{"compound": "free-standing (011) slab of polar orthorhombic (Pca21) HfO2 with 8 cation layers", "system": "polar axis c, 1×2 cell, with 1 × (O²⁻ added on the positive face and O²⁻ taken off on the negative face) per 74 Å² cell", "method": "one-shot HSE06 on r2SCAN+rVV10 orbitals and geometries", "remark": "not checked against measurements; the k-mesh can miss a band edge", "electron affinity from the bulk CBM at the positive polar surface [eV]": 0.91, "electron affinity of the P− face measured from the bulk EC [eV]": 1.13}
{"compound": "substrate-free ZrO2 film 8 cation layers thick, cut parallel to the (112) plane of the tetragonal P42/nmc crystal", "system": "indexed on a 3.6 × 3.6 × 5.2 Å cell, with 3 × (O added as a peroxide) on each face per 37 Å² cell", "method": "one-shot HSE06 on r2SCAN+rVV10 orbitals and geometries", "remark": "not checked against measurements; the k-mesh can miss a band edge", "EA (bulk band edge, mean of both faces) [eV]": 3.64}
{"compound": "substrate-free Hf0.5Zr0.5O2 film 8 cation layers thick, cut parallel to the (112) plane of the tetragonal P42/nmc crystal", "system": "indexed on a 3.6 × 3.6 × 5.2 Å cell, Hf and Zr in alternate planes, with 3 H2O taken up on each face per 37 Å² cell", "method": "one-shot HSE06 on r2SCAN+rVV10 orbitals and geometries", "remark": "not checked against measurements; it may have no barrier to the lower form; some molecules are loosely bound and turn easily; sensitive to the arrangement of H; only metastable; the k-mesh can miss a band edge", "EA (bulk band edge, mean of both faces) [eV]": 1.86}